Calculated properties

DFT-r2SCAN run on C at the Σ5 (210)[001] symmetric tilt grain boundary in bcc W, one solute atom per 0.90 nm² (remark: not checked against measurements) finished: E(solute at its most stable site on either fracture surface) − E(solute on an interstitial site in bulk W) = -3.40 eV
r2SCAN on HSE06 geometries run on ordered Hf0.5Zr0.5O2 (space group Pc), defect pair of an Y-on-Zr substitution and a La-on-Hf substitution, polar orthorhombic phase, Hf and Zr in alternate (001) planes, charge -1, spin 1/2, about C1 symmetry, nucleus: Zr with 7 O at 2.04 to 2.22 Å, 3.19 Å from the atom with the most spin (remark: this charge is never the stable one; the defect's images may have set the spin's place; the isotropic part is numerically unsure by about 3 MHz; the isotropic part lacks core polarization; in a test radical the isotropic part was over 25% off the all-electron value) finished: a_iso(⁹¹Zr) = 4.99 MHz